Calculated properties

With DFT-HSE06, we obtain for a gadolinium atom occupying a silicon lattice site in 3C-silicon carbide (space group No. 216) (in the q = -1 charge state) (remark: from a small supercell, whose images affect the defect strongly) a Gd–C distance to the 4 nearest C neighbors of 2.20 Å and a k$_{stretch}$(Gd–C) for the 4 nearest C atoms of 13.6 eV/Å².